* short-circuited TiB₂/wz-Al₀.₇₅Sc₀.₂₅N/TiB₂ heterostructure (B-terminated electrodes, all layers (0001)-oriented), 8 cation planes thick, ordered alloy with zigzag chains of the rarer cation, AlB2-type TiB2 strained to fit the film, abrupt single-domain model: r²SCAN+rVV10 (remark: not checked against measurements) lower principal epitaxial strain of the electrode on the film (tensile positive) 6.1 %, major principal strain imposed on the electrode to fit the film (positive in tension) 6.8 %
* a shorted capacitor of wurtzite AlN (0001) between Ni(111) electrodes, 8 cation planes thick, fcc Ni strained to fit the film, abrupt single-domain model: r²SCAN+rVV10 (remark: not checked against measurements) lower principal epitaxial strain of the electrode on the film (tensile positive) -4.4 %, major principal strain imposed on the electrode to fit the film (positive in tension) -4.4 %
* a shorted capacitor of polar (Pca21) Hf0.5Zr0.5O2 (001) between IrAl(110) electrodes, 8 cation planes thick, ordered alloy, CsCl-type IrAl strained to fit the film, abrupt single-domain model, polarization counted from cubic fluorite: r²SCAN+rVV10 (remark: not checked against measurements) lower principal epitaxial strain of the electrode on the film (tensile positive) 1.3 %, major principal strain imposed on the electrode to fit the film (positive in tension) 3.1 %
* ferroelectric Pca2_1 Hf₀.₅Zr₀.₅O₂(001) film sandwiched between B-terminated TiB₂(0001) electrodes under short-circuit conditions, 8 cation planes thick, ordered alloy, AlB2-type TiB2 strained to fit the film, abrupt single-domain model, polarization counted from cubic fluorite: r²SCAN+rVV10 (remark: not checked against measurements) lower principal epitaxial strain of the electrode on the film (tensile positive) -0.1 %, major principal strain imposed on the electrode to fit the film (positive in tension) 0.2 %
* shorted capacitor of monoclinic (P21/c) Hf0.5Zr0.5O2 (001) between Si-ended CoSi2(001) electrodes, 8 cation planes thick, ordered alloy, clamped to the polar phase's lattice, twofold axis a along the polar phase's long axis, fluorite-type CoSi2 strained to fit the film, abrupt single-domain model: r²SCAN+rVV10 (remark: not checked against measurements) lower principal epitaxial strain of the electrode on the film (tensile positive) -5.1 %, major principal strain imposed on the electrode to fit the film (positive in tension) -1.2 %
* short-circuited Ta(111)/wurtzite Al₀.₆₇Sc₀.₃₃N(0001)/Ta(111) capacitor, 8 cation planes thick, ordered alloy with zigzag chains of the rarer cation, bcc Ta strained to fit the film, single domain: r²SCAN+rVV10 (remark: not checked against measurements) lower principal epitaxial strain of the electrode on the film (tensile positive) 4.8 %, major principal strain imposed on the electrode to fit the film (positive in tension) 5.3 %
* (001) slab of ZrO₂ in the monoclinic P21/c phase between shorted Ru(0001) capacitor plates, 8 cation planes thick, clamped to the polar phase's lattice, twofold axis a along the polar phase's long axis, hcp Ru strained to fit the film, abrupt single-domain model: r²SCAN+rVV10 (remark: not checked against measurements) lower principal epitaxial strain of the electrode on the film (tensile positive) -5.5 %, major principal strain imposed on the electrode to fit the film (positive in tension) 3.2 %
* a shorted capacitor of polar (Pca21) HfO2 (001) between Si-ended CoSi2(001) electrodes, 8 cation planes thick, fluorite-type CoSi2 strained to fit the film, abrupt single-domain model, polarization counted from cubic fluorite: r²SCAN+rVV10 (remark: not checked against measurements) lower principal epitaxial strain of the electrode on the film (tensile positive) -5.6 %, major principal strain imposed on the electrode to fit the film (positive in tension) -1.6 %
* short-circuited Ir/BaTiO₃/Ir heterostructure (tetragonal P4mm film, all layers (001)-oriented), 17 cation planes thick, ending in TiO2, fcc Ir strained to fit the film, abrupt single-domain model: r²SCAN+rVV10 (remark: not checked against measurements) lower principal epitaxial strain of the electrode on the film (tensile positive) 3.1 %, major principal strain imposed on the electrode to fit the film (positive in tension) 3.1 %
* a shorted capacitor of wurtzite Al0.75Sc0.25N (0001) between Zr-ended ZrB2(0001) electrodes, 8 cation planes thick, ordered alloy with zigzag chains of the rarer cation, AlB2-type ZrB2 strained to fit the film, abrupt single-domain model: r²SCAN+rVV10 (remark: not checked against measurements) lower principal epitaxial strain of the electrode on the film (tensile positive) 1.4 %, major principal strain imposed on the electrode to fit the film (positive in tension) 2.0 %
* short-circuited Ta(110)/wurtzite AlN(0001)/Ta(110) capacitor, 8 cation planes thick, bcc Ta strained to fit the film, abrupt single-domain model: r²SCAN+rVV10 (remark: not checked against measurements) lower principal epitaxial strain of the electrode on the film (tensile positive) -3.7 %, major principal strain imposed on the electrode to fit the film (positive in tension) 0.2 %
* zero-bias junction of w-ZnO(0001) with Si-terminated CoSi₂(111) on both sides, 8 cation planes thick, fluorite-type CoSi2 strained to fit the film, abrupt single-domain model: r²SCAN+rVV10 (remark: not checked against measurements) lower principal epitaxial strain of the electrode on the film (tensile positive) -0.7 %, major principal strain imposed on the electrode to fit the film (positive in tension) -0.7 %
* ferroelectric Pca2_1 HfO₂(001) film sandwiched between N-terminated MoN(0001) electrodes under short-circuit conditions, 8 cation planes thick, NiAs-type MoN strained to fit the film, abrupt single-domain model, polarization counted from cubic fluorite: r²SCAN+rVV10 (remark: not checked against measurements) lower principal epitaxial strain of the electrode on the film (tensile positive) 5.4 %, major principal strain imposed on the electrode to fit the film (positive in tension) 5.7 %
* t-BaTiO₃(001) (space group P4mm) between Co-terminated CoAl(001) electrodes in short circuit, 17 cation planes thick, ending in TiO2, CsCl-type CoAl strained to fit the film, abrupt single-domain model: r²SCAN+rVV10 (remark: not checked against measurements) lower principal epitaxial strain of the electrode on the film (tensile positive) -0.5 %, major principal strain imposed on the electrode to fit the film (positive in tension) -0.5 %
* ferroelectric Pca2_1 Hf₀.₅Zr₀.₅O₂(001) film sandwiched between N-terminated NbN(111) electrodes under short-circuit conditions, 8 cation planes thick, ordered alloy, rock-salt NbN strained to fit the film, abrupt single-domain model, polarization counted from cubic fluorite: r²SCAN+rVV10 (remark: not checked against measurements) lower principal epitaxial strain of the electrode on the film (tensile positive) -3.0 %, major principal strain imposed on the electrode to fit the film (positive in tension) -2.7 %
* short-circuited Ag(111)/wurtzite AlN(0001)/Ag(111) capacitor, 8 cation planes thick, fcc Ag strained to fit the film, abrupt single-domain model: r²SCAN+rVV10 (remark: not checked against measurements) lower principal epitaxial strain of the electrode on the film (tensile positive) -5.3 %, major principal strain imposed on the electrode to fit the film (positive in tension) -5.3 %
* short-circuited VN(001)/BaTiO₃(001)/VN(001) heterostructure with BaTiO₃ in the tetragonal P4mm phase, 17 cation planes thick, ending in TiO2, rock-salt VN strained to fit the film, abrupt single-domain model: r²SCAN+rVV10 (remark: not checked against measurements) lower principal epitaxial strain of the electrode on the film (tensile positive) -3.2 %, major principal strain imposed on the electrode to fit the film (positive in tension) -3.2 %
* a shorted capacitor of wurtzite Al0.67Sc0.33N (0001) between Pt(111) electrodes, 10 cation planes thick, ordered alloy with zigzag chains of the rarer cation, fcc Pt strained to fit the film, abrupt single-domain model: r²SCAN+rVV10 (remark: not checked against measurements) lower principal epitaxial strain of the electrode on the film (tensile positive) 1.3 %, major principal strain imposed on the electrode to fit the film (positive in tension) 1.8 %
* a shorted capacitor of wurtzite AlN (0001) between Pd(110) electrodes, 8 cation planes thick, fcc Pd strained to fit the film, abrupt single-domain model: r²SCAN+rVV10 (remark: not checked against measurements) lower principal epitaxial strain of the electrode on the film (tensile positive) -2.6 %, major principal strain imposed on the electrode to fit the film (positive in tension) -0.6 %
* Al(111)/Pca2_1-HfO₂(111)/Al(111) junction in short circuit, 6 cation planes thick, fcc Al strained to fit the film, abrupt single-domain model, polarization counted from cubic fluorite: r²SCAN+rVV10 (remark: not checked against measurements) lower principal epitaxial strain of the electrode on the film (tensile positive) -4.7 %, major principal strain imposed on the electrode to fit the film (positive in tension) -2.1 %
* orthorhombic (Pca2_1) ZrO₂(001) ferroelectric capacitor with Re(0001) electrodes at zero bias, 8 cation planes thick, hcp Re strained to fit the film, abrupt single-domain model, polarization counted from cubic fluorite: r²SCAN+rVV10 (remark: not checked against measurements) lower principal epitaxial strain of the electrode on the film (tensile positive) -4.4 %, major principal strain imposed on the electrode to fit the film (positive in tension) 6.0 %
* polar o-phase (Pca21) Hf₀.₅Zr₀.₅O₂(001) with VN(110) top and bottom contacts shorted together, 8 cation planes thick, ordered alloy, rock-salt VN strained to fit the film, single domain, polarization counted from cubic fluorite: r²SCAN+rVV10 (remark: not checked against measurements) lower principal epitaxial strain of the electrode on the film (tensile positive) 4.5 %, major principal strain imposed on the electrode to fit the film (positive in tension) 6.4 %
* short-circuited Al(111)/wurtzite AlN(0001)/Al(111) capacitor, 8 cation planes thick, fcc Al strained to fit the film, abrupt single-domain model: r²SCAN+rVV10 (remark: not checked against measurements) lower principal epitaxial strain of the electrode on the film (tensile positive) -2.9 %, major principal strain imposed on the electrode to fit the film (positive in tension) -2.9 %
* a shorted capacitor of tetragonal (P4mm) BaTiO3 (001) between Ru-ended RuAl(001) electrodes, 16 cation planes thick, ending in TiO2 below and BaO above, CsCl-type RuAl strained to fit the film, abrupt single-domain model: r²SCAN+rVV10 (remark: not checked against measurements) lower principal epitaxial strain of the electrode on the film (tensile positive) -5.9 %, major principal strain imposed on the electrode to fit the film (positive in tension) -5.9 %